Calculated properties

According to PBEsol on rescaled r2SCAN geometries, a suspended (111)-oriented film, 1.1 nm in thickness, of Rh (#225) (slab of 5 atomic layers, ordered Cl adlayer (8 atoms/nm²) on the top surface, 300 K, transport along [1-21]) (remark: not checked against measurements; the adsorbed atoms are so close that they probably repel and overlap) has a ballistic conductance per width (Fermi level shifted by -0.2 eV) of 23.7 G₀/nm, a ballistic conductance per width (Fermi level shifted by -0.1 eV) of 22.3 G₀/nm, a ballistic conductance per width (Fermi level shifted by +0.1 eV) of 21.5 G₀/nm and a ballistic conductance per width (Fermi level shifted by +0.2 eV) of 22.1 G₀/nm.